Computed values

## xenotime O₄PY
DD-r2SCANH with spin-orbit coupling results
calculated band gap: 9.74 eV
experimental value: band gap = 8.1 eV